Computed values

- Al₂Bi₃GaH₃Rb₃ (R3, No. 146): HSE06 lowest optical phonon at the zone centre (negative if imaginary) 45.35 cm⁻¹
- Ca6HfSe2S6 (Fm-3m): r²SCAN calculated smallest direct gap 2.654 eV
- ordered Zr₀.₅Ti₀.₅F₂ (Pm, No. 6): r2SCAN+rVV10 (remark: doubtful: it includes the strain energy of another functional's geometry) energy of mixing from TiF2 and ZrF2 in the R3m structure 16.92 meV/atom
- LaH2Br (R-3m), at 3 GPa: LDA volume 16 Å³ per atom
- As₄Ga₅In₂Sb₃ (R3m, No. 160): r²SCAN volume 27 Å³ per atom
- H₂PtZr₂ (I4/mmm, No. 139): SevenNet-0 (machine-learned potential) elastic constant C44 34.18 GPa, Poisson's ratio (Hill average) 0.434, longitudinal speed of sound in a polycrystal 4.348 km/s, transverse speed of sound in a polycrystal 1.488 km/s, elastic Debye temperature 212.3 K
- LaNaNbO₆Sc (R3, No. 146): MACE-MPA-0 (machine-learned potential) formation energy -3.1 eV per atom
- Cu6InSn (Fm-3m), on the lattice of Ag6InSn: HSE06 density of states within about 0.2 eV of the Fermi level 0.235 states/eV per atom
- InNSc₂Y (P4/mmm, No. 123), +1.5% [110] uniaxial strain, lateral dimensions fixed: HSE12 density of states within about 0.2 eV of the Fermi level 0.382 states/eV per atom, energy relative to the unstrained cell 3.187 meV/atom, uniaxial stress, positive in tension 3.480 GPa
- Ag₄HfY (Cmmm, No. 65): PET-OMat-S (machine-learned potential) shear modulus (Hill average) 30.23 GPa, Young's modulus (Hill average) 81.51 GPa, Poisson's ratio (Hill average) 0.348, longitudinal speed of sound in a polycrystal 3.679 km/s, transverse speed of sound in a polycrystal 1.775 km/s, elastic Debye temperature 218.3 K
- Pb₄Se₂SnTe₃ (R3m, No. 160), (0001) plane strained biaxially by -3%: HSE06 energy relative to the unstrained cell 13.46 meV/atom, mean in-plane stress, positive in tension -2.383 GPa
- H₆KLuRu (F4̄3m, No. 216): PBEsol bulk modulus 65 GPa